Simulation summary

[DFT-PBE] FeO₂ in Fd3̄m, No. 227: density = 4.582 g/cm³, mean distance to the nearest neighbour = 1.895 Å, lattice constant a = 7.986 Å, mean distance from the Fe site to its 6 nearest neighbours = 1.895 Å
[DFT (LDA)] AlBN₂ in R3m, No. 160: density = 3.396 g/cm³, mean distance to the nearest neighbour = 1.632 Å, lattice constant a = 2.828 Å, lattice constant c = 13.94 Å, mean distance from the N site to its first shell of neighbours = 1.705 Å
[DFT-r2SCAN] MgHfInC in P6̄m2, No. 187: density = 7.648 g/cm³, mean distance to the nearest neighbour = 2.471 Å, lattice constant a = 3.340 Å, lattice constant c = 14.82 Å, mean distance from the Hf site to its 3 nearest neighbours = 2.181 Å
[DFT-PBE] Sb₂Ga₂N₃As in Cm, No. 8: density = 5.160 g/cm³, mean distance to the nearest neighbour = 2.060 Å, lattice constant a = 15.20 Å, lattice constant b = 3.387 Å, lattice constant c = 6.298 Å, β of the conventional cell = 97.04 °